{"compound": "Cu2MnVS4", "space_group": "#111", "method": "r2SCAN meta-GGA", "magnetic moment [μB/atom]": 0.0}
{"compound": "Na2MgSe2", "space_group": "#14", "method": "r2SCAN+rVV10", "magnetic moment [μB/atom]": 0.0}
{"compound": "TaCoIr", "space_group": "#194", "method": "r2SCAN meta-GGA", "magnetic moment [μB/atom]": 0.0}
{"compound": "MgW2O6", "space_group": "#136", "method": "r2SCAN meta-GGA", "magnetic moment [μB/atom]": 0.0}
{"compound": "Ag3Cr2F12", "space_group": "#12", "method": "r2SCAN+U", "magnetic moment [μB/atom]": 0.2}
{"compound": "Cs2KAl3F12", "space_group": "#166", "method": "r2SCAN meta-GGA", "magnetic moment [μB/atom]": 0.0}
{"compound": "LaInS3", "space_group": "Pnma", "method": "r2SCANh", "magnetic moment [μB/atom]": 0.0}
{"compound": "SrLu2ZnO5", "space_group": "#71", "method": "r2SCAN meta-GGA", "magnetic moment [μB/atom]": 0.0}